DFT results

1. Sr2Pt3O9 (I23, No. 197): r2SCAN meta-GGA volume magnetization μ0M 0.12 T, spin polarization at the Fermi level -93 %
2. TlBi2CrO6 (R3, No. 146): HSE06 hybrid DFT computed energy band gap 2.33 eV
3. Ca6InO8 (Fm-3m): HSE06 hybrid DFT computed energy band gap 0.00 eV
4. FeSc(AsO4)2 (I-4m2, No. 119): r2SCAN+U shifted to the HSE06 gap photon energy at which the direct absorption coefficient reaches 1 μm⁻¹ 4.00 eV, computed absorption onset energy minus bandgap 0.14 eV, photon energy at which the direct absorption coefficient reaches 10 μm⁻¹ 4.13 eV, α_dir(589 nm) 0.00 per μm, limiting efficiency of a 0.5-micrometre-thick solar cell based on the direct absorption spectrum 0.0 %
5. AgNiF3 (Cmcm, No. 63): r2SCAN+U Curie–Weiss temperature -46 K
6. K2CrSe3 (C2/c, No. 15): r2SCAN+rVV10 energy above the ground-state hull 88 meV per atom, cohesive energy 3.32 eV atom⁻¹, density 3.60 g/cm^3
7. C7H7NS4W (P-1, No. 2): r2SCAN+rVV10 N 2p orbital occupancy per atom 3.6, N 2p-band center vs. VBM (occupied states) -5.50 eV, H 1s orbital occupancy per atom 0.7, H 1s-band center vs. VBM (occupied states) -6.04 eV, W 5d orbital occupancy per atom 4.5, W 5d-band center vs. VBM (occupied states) -3.03 eV
8. PdGeTe4 (P2/m): r2SCAN+rVV10 Pd 4d orbital occupancy per atom 9.1, barycentre of the filled part of the Pd 4d band referenced to the Fermi energy -3.80 eV, Ge 4s orbital occupancy per atom 1.7, barycentre of the filled part of the Ge 4s band referenced to the Fermi energy -8.33 eV, Ge 4p orbital occupancy per atom 2.5, Te 5s orbital occupancy per atom 1.9